Calculated properties

Crystal, Symmetry, System, Theory, Remark, Result, measured
trigonal vanadium dioxide, "P-3m1, #164", "double counting: following, bands: r2scan, kelvin: 600, wavelength: 633", r2SCAN+DMFT at 600 K with no U on the anions, -, band gap in the paramagnetic state (DMFT optics) 0.0 eV; reflectance at a wavelength of 633 nm from dynamical mean-field theory 10 %; DMFT absorption coefficient at 633 nm 4.4 per μm; ∫σ_DMFT(ω)dω/∫σ_band(ω)dω for ħω below 0.5 eV 62 %; solar absorptance α_s of the smooth metallic surface (DMFT) 77 %; visible light transmittance of a 10 nm film (DMFT) 90 %, VO2 (phase not stated): band gap = 0.6 eV (approximate value)
rhombohedral V3TaO6, "R3, #146", "double counting: fixed, bands: r2scan, kelvin: 600, wavelength: 633", r2SCAN+DMFT at 600 K with no U on the anions and a fixed double counting, "as a metal, which may be false", band gap in the paramagnetic state (DMFT optics) 0.0 eV; reflectance at a wavelength of 633 nm from dynamical mean-field theory 19 %; DMFT absorption coefficient at 633 nm 12.1 per μm; ∫σ_DMFT(ω)dω/∫σ_band(ω)dω for ħω below 0.5 eV 18 %; solar absorptance α_s of the smooth metallic surface (DMFT) 80 %; visible light transmittance of a 10 nm metal film (DMFT) 70 %, -
DyFeSi3, I4mm, "double counting: fixed, bands: r2scan, kelvin: 600, wavelength: 5000", r2SCAN+DMFT at 600 K with a fixed double counting, 4f levels left out, band gap in the paramagnetic state (DMFT optics) 0.0 eV; reflectance at a wavelength of 5000 nm from dynamical mean-field theory 90 %; DMFT absorption coefficient at 5000 nm 30.3 per μm; ∫σ_DMFT(ω)dω/∫σ_band(ω)dω for ħω below 0.5 eV 91 %; solar absorptance α_s of a planar surface (DMFT) 44 %; visible light transmittance of a 10 nm metal film (DMFT) 19 %, -
cubic Ni6SbO8, "Fm-3m, #225", "double counting: following, bands: r2scan, kelvin: 600, wavelength: 5000", r2SCAN+DMFT at 600 K with no U on the anions, -, band gap in the paramagnetic state (DMFT optics) 0.0 eV; reflectance at a wavelength of 5000 nm from dynamical mean-field theory 89 %; DMFT absorption coefficient at 5000 nm 18.4 per μm; ∫σ_DMFT(ω)dω/∫σ_band(ω)dω for ħω below 0.5 eV 12 %; solar absorptance α_s of a planar surface (DMFT) 84 %; visible light transmittance of a 10 nm metal film (DMFT) 77 %, -